Calculated properties

an YHfPt4Ga2(11-20) slab [P-6m2] (4.3 Å thick layer) was studied in PET-OMat-S (machine-learned potential), where its specific surface energy equals 1.3 J m⁻². The (100) surface of LaIrRhAs2 [P4/nmm] (4.3 Å film) was studied in MACE-MPA-0 (machine-learned potential), where its specific surface energy equals 0.8 J m⁻². Within PET-OMat-S (machine-learned potential), a MnNiSn(11-20) slab [P6_3/mmc] (8.6 Å thick layer) is found to have a specific surface energy of 1.1 J m⁻². a TlTaSe3(001) slab [Pnma] (7.4 Å thick layer) was studied in r2SCAN+D3(BJ)-ATM, where its specific surface energy equals 0.2 J m⁻². The (100) surface of Ag2Ga2SSe3 [C2] (16.3 Å film) was studied in r2SCAN+D3(BJ), where its specific surface energy equals 0.8 J m⁻². Within vdW-DF-cx, the (100) surface of BaMgAg [P4/nmm] (11.7 Å film) (remark: doubtful: it includes the strain energy of another functional's geometry) is found to have a specific surface energy of 0.6 J m⁻². Within HISS, the (11-20) surface of Co2PtNiCu4 [P3m1] (3.8 Å film) (remark: doubtful: it includes the strain energy of another functional's geometry) is found to have a specific surface energy of 1.4 J m⁻². The (100) surface of Ca2Pd3 [P4/mbm] (14.0 Å film) was studied in hybrid DFT (HSE06) (remark: doubtful: it includes the strain energy of another functional's geometry), where its specific surface energy equals 0.8 J m⁻². Within PET-MAD-S 1.6 (machine-learned potential), a BiF2Cl(001) slab [Cmcm] (10.8 Å thick layer) is found to have a specific surface energy of 0.4 J m⁻². The (11-20) surface of ScSb [P63/mmc] (8.2 Å film) was studied in DFT (r2SCAN), where its specific surface energy equals 1.0 J m⁻². Within DFT-PBEsol, the (11-20) surface of GaBAs2 [P3m1] (3.7 Å film) is found to have a specific surface energy of 0.5 J m⁻². a EuZnSbF(100) slab [P4/nmm] (8.5 Å thick layer) was studied in SevenNet-0 (machine-learned potential), where its specific surface energy equals 0.5 J m⁻². Within hybrid DFT (HSE06), a Th2Pd2In(100) slab [P4/mbm] (15.6 Å thick layer) (remark: doubtful: it includes the strain energy of another functional's geometry) is found to have a specific surface energy of 1.6 J m⁻². a PbClBr(010) slab [Pnma] (9.1 Å thick layer) was studied in r2SCAN+SOC (remark: doubtful: it includes the strain energy of another functional's geometry), where its specific surface energy equals 0.1 J m⁻². an Au5In2(001) slab [C2/c] (11.3 Å thick layer) was studied in HISS (remark: doubtful: it includes the strain energy of another functional's geometry), where its specific surface energy equals 0.9 J m⁻². Within SevenNet-0 (machine-learned potential), the (110) surface of MnCu2Ga [Fm-3m] (6.2 Å film) is found to have a specific surface energy of 1.1 J m⁻². Within MACE-MPA-0 (machine-learned potential), the (110) surface of Nb4VC5 [C2/m] (11.8 Å film) is found to have a specific surface energy of 2.5 J m⁻². a L10 VPt(110) slab (9.4 Å thick layer) was studied in MEAM (force field), where its specific surface energy equals 2.8 J m⁻². a Cs2KCrBr6(110) slab [Fm-3m] (15.7 Å thick layer) was studied in DFT (r2SCAN), where its specific surface energy equals 0.2 J m⁻². a Mg2SeTe(11-20) slab [R-3m] (12.1 Å thick layer) was studied in DFT (r2SCAN), where its specific surface energy equals 0.6 J m⁻². Within MACE-MPA-0 (machine-learned potential), the (10-10) surface of NbMo6 [R-3] (6.8 Å film) is found to have a specific surface energy of 3.0 J m⁻². Within PET-OMat-S (machine-learned potential), a ZrCuAl(10-10) slab [P-62m] (5.7 Å thick layer) is found to have a specific surface energy of 1.9 J m⁻². a LiCdInSe3(010) slab [Cm] (4.2 Å thick layer) was studied in DFT-PBEsol, where its specific surface energy equals 0.3 J m⁻². Within DFT-PBEsol, a Ta2Se3(010) slab [P2_1/m] (8.4 Å thick layer) is found to have a specific surface energy of 1.1 J m⁻². Within DFT-PBEsol, the (010) surface of CdZn3S3Te [Cm] (7.9 Å film) is found to have a specific surface energy of 0.2 J m⁻². a VPtGa(100) slab [I4mm] (9.7 Å thick layer) was studied in DFT-PBEsol, where its specific surface energy equals 2.2 J m⁻². The (10-10) surface of LaScNi2Sn2 [P-3m1] (15.3 Å film) was studied in MS0 (remark: doubtful: it includes the strain energy of another functional's geometry), where its specific surface energy equals 1.7 J m⁻². an anatase-type TaNO(100) slab (7.8 Å thick layer) was studied in HSEsol+SOC (remark: doubtful: it includes the strain energy of another functional's geometry), where its specific surface energy equals 1.1 J m⁻². an AgAuPdSn(110) slab [F-43m] (13.8 Å thick layer) was studied in DFT-PBEsol (remark: doubtful: the cells may differ in a second way, such as a distortion that only some of them made, so their differences needn't come from the stated change), where its specific surface energy equals 0.8 J m⁻². Within hybrid DFT (HSE06), a Ba5CaMg4(101) slab [P4/mmm] (12.7 Å thick layer) (remark: doubtful: it includes the strain energy of another functional's geometry) is found to have a specific surface energy of 0.5 J m⁻². a Fe3PtNi2(110) slab [P4/mmm] (3.6 Å thick layer) was studied in DFT (r2SCAN), where its specific surface energy equals 2.3 J m⁻². an InAl2As3(100) slab [Pmn2_1] (6.2 Å thick layer) was studied in hybrid DFT (HSE06), where its specific surface energy equals 0.7 J m⁻².